DFT results

1. CuBSSe [I212121]: r2SCAN heat of formation -0.3 eV per atom
2. AuAg2In [I-4m2]: MS1 (remark: doubtful: it includes the strain energy of another functional's geometry) heat of formation -0.1 eV per atom